{"formula": "Y2CoCrO6", "sg": "R-3", "xc": "GGA-PBEsol", "ΔH_f [eV atom⁻¹]": -2.58}
{"formula": "Cu2CoAl3", "sg": "P4/mmm", "xc": "r²SCAN", "remark": "doubtful: it includes the strain energy of another functional's geometry", "ΔH_f [eV atom⁻¹]": -0.35}
{"formula": "YTaN2O", "sg": "P21/c", "xc": "LDA", "remark": "doubtful: it includes the strain energy of another functional's geometry", "ΔH_f [eV atom⁻¹]": -2.33}
{"formula": "Ti3Sn", "sg": "Pm-3m", "xc": "GGA-PBEsol", "ΔH_f [eV atom⁻¹]": -0.32}
{"formula": "CaPAsO6", "sg": "P312", "xc": "SevenNet-0 (machine-learned potential)", "ΔH_f [eV atom⁻¹]": -2.06}
{"formula": "FeRu6Zn", "sg": "P4/mmm", "xc": "GGA-PBEsol", "ΔH_f [eV atom⁻¹]": 0.20}
{"formula": "LuCoAl2", "sg": "Cmcm", "xc": "GGA-PBEsol", "ΔH_f [eV atom⁻¹]": -0.55}
{"formula": "MnNi3", "sg": "I4/mmm", "xc": "HSE", "remark": "doubtful: it includes the strain energy of another functional's geometry", "ΔH_f [eV atom⁻¹]": -0.17}
{"formula": "Y3O4Br", "sg": "P4/mmm", "xc": "HSE", "ΔH_f [eV atom⁻¹]": -3.43}
{"formula": "Sc3GaO", "sg": "C2/c", "xc": "BEEF-vdW", "remark": "doubtful: it includes the strain energy of another functional's geometry", "ΔH_f [eV atom⁻¹]": -1.43}
{"formula": "Mn3Sn", "sg": "Fm-3m", "xc": "r²SCAN", "remark": "not the ground state", "ΔH_f [eV atom⁻¹]": 0.07}
{"formula": "Pb2CdO3", "sg": "I4/mmm", "xc": "RPA@r²SCAN", "ΔH_f [eV atom⁻¹]": -1.14}